With r2SCAN, we obtain for TiAu3Zn2 (P4/mmm) a net magnetic moment of 0.00 μB/atom. Calculations on Tl₂Cu₂PuSe₄ (C2/m, monoclinic) with HSE06 yield a calculated band gap of 0.36 eV. Calculations on LiGaI₃ (P2₁/m, monoclinic) with r²SCAN+rVV10 yield an electron density of states mass of 2.0 m_e, an effective density of conduction states at 300 K of 7e+19 per cm³, a distance to the next conduction band of 0.23 eV, a hole mass of 2.7 m_e, a hole density of states mass of 5.8 m_e and an effective density of valence states at 300 K of 3.5e+20 per cm³. Calculations on Cr₂NiIr (Pmm2, orthorhombic) with r²SCAN with spin–orbit coupling yield a magnetic anisotropy constant of 9.31 MJ/m³ and a magnetic anisotropy energy of 1.5 meV per magnetic atom. With r2SCAN, we obtain for Ti2CoB2 (Cmmm) a plasma frequency of 3.75 eV, a rms Fermi velocity of 3.70 ×10⁵ m/s, a resistivity times mean free path of 13.9 ×10⁻¹⁶ Ω m², a lowest plasma frequency of 2.71 eV, a highest plasma frequency of 4.39 eV and a resistivity times mean free path along best axis of 10.7 ×10⁻¹⁶ Ω m². With r²SCAN+U, we obtain for Ce2TiO5 (Pnma) a nearest neighbours (Ti–O) of 1.78 Å and a nearest neighbours (Ce–O) of 2.37 Å. With r²SCAN+U, we obtain for NiCrAsO6 (P42nm) a plasma frequency of 0.54 eV, a rms Fermi velocity of 1.05 ×10⁵ m/s, a resistivity times mean free path of 203 ×10⁻¹⁶ Ω m², a lowest plasma frequency of 0.32 eV, a highest plasma frequency of 0.62 eV and a resistivity times mean free path along best axis of 159 ×10⁻¹⁶ Ω m². With r²SCAN+rVV10, we obtain for Rb₂Ag₂PuSe₄ (C2/m, monoclinic) an energy above hull of 0.0 meV/atom, a cohesive energy of 3.67 eV/atom, a density of 6.30 g/cm³ and a formation energy with spin-orbit coupling of -1.171 eV/atom. With r2SCAN, we obtain for BaAlGeF (P4/nmm) a nearest neighbours (Al–Ge) of 2.61 Å and a nearest neighbours (Ba–F) of 2.63 Å. With r²SCAN+rVV10, we obtain for C₂₂H₂₆N₄O₂S₂ (P1̄, triclinic) an energy above hull of 147 meV/atom, a cohesive energy of 4.82 eV/atom and a density of 1.43 g/cm³. Calculations on Na₃Cr₃USe₈ (R3̄m, rhombohedral) with r2SCAN yield an effective density of valence states at 300 K of 2.6e+20 per cm³, a distance to the next valence band of its spin of 0.00 eV and a distance to the valence top of the other spin of 0.83 eV. With r²SCAN+rVV10, we obtain for Ba₂CaIn₂As₄ (C2/m, monoclinic) a formation energy of -1.06 eV/atom. With r2SCAN, we obtain for ordered Rb₁.₅K₀.₅BeF₄ (P3̄m1, trigonal) a volume of 16.6 Å³/atom. Calculations on NiCu₆ (R3̄m, rhombohedral) with r2SCAN yield an electrons per atom (filled shells, Ni 3d) of 9.0, a band centre from the Fermi level (filled shells, Ni 3d) of -1.40 eV, an electrons per atom (filled shells, Cu 3d) of 9.8 and a band centre from the Fermi level (filled shells, Cu 3d) of -2.97 eV. With r2SCAN, we obtain for Cu2GaSe2S (Cc) a band centre from the Fermi level (filled shells, Se 4p) of -3.35 eV, an electrons per atom (filled shells, S 3p) of 4.7 and a band centre from the Fermi level (filled shells, S 3p) of -4.14 eV. With r2SCAN, we obtain for Ti₅WC₆ (C2/m, monoclinic) a bulk modulus of 286 GPa. With r²SCAN+rVV10, we obtain for YGeTe₄ (Cmc2₁, orthorhombic) a nearest neighbours (Ge–Te) of 2.67 Å, a nearest neighbours (Te–Te) of 2.73 Å and a nearest neighbours (Y–Te) of 3.07 Å. Calculations on Ta₆Mo₅Ni (Immm, orthorhombic) with r2SCAN yield a net magnetic moment of 0.00 μB/atom. With r²SCAN+rVV10, we obtain for SrCaLa2Se4 (P2/m) a wavelength (dip in reflectance) of 490 nm and a reflectance (dip in reflectance) of 9 %. With r2SCAN, we obtain for Li6AsP (P-6m2) an electron mass (in the ab plane) of 0.36 m_e and an electron mass (along c) of 0.25 m_e. Calculations on Mn(O₂)₂ (P2/m, monoclinic) with r2SCAN yield a shear modulus of 46.9 GPa, a Young's modulus of 115 GPa, a Poisson ratio of 0.23, a density of 3.81 g/cm³, a hydrostatic bulk modulus of 69.8 GPa and a universal anisotropy index of 1.8. With r2SCAN, we obtain for Pb₂EuSbO₆ (R3̄, rhombohedral) a nearest neighbours (Sb–O) of 2.00 Å, a nearest neighbours (Eu–O) of 2.31 Å and a nearest neighbours (Pb–O) of 2.60 Å. Calculations on Sc₂Mn₃Ir (P6₃/mmc, hexagonal) with r2SCAN yield a mean spins with what they induce (Mn) of 2.69 μB. With r²SCAN+rVV10, we obtain for ordered La₂BiAs₀.₅P₀.₅ (P2/m, monoclinic) a states at the Fermi level per eV per atom of its element (La 5d) of 0.083, a states at the Fermi level per eV per atom of its element (La 4f) of 0.019, a states at the Fermi level per eV per atom of its element (Bi 6s) of 0.00, a states at the Fermi level per eV per atom of its element (Bi 6p) of 0.10, a states at the Fermi level per eV per atom of its element (As 4s) of 0.00 and a states at the Fermi level per eV per atom of its element (As 4p) of 0.040.